Simulation summary

Q: What does DFT (LDA) give for BaMg₃Te₄ (space group P6₃/mmc, hexagonal)?
A: The energy of formation is -1.03 eV per atom.

Q: What does PET-OMat-S (machine-learned potential) give for ordered Ba₀.₅Sr₀.₅ZnSn (space group P-3m1, trigonal)?
A: The energy of formation is -0.52 eV per atom.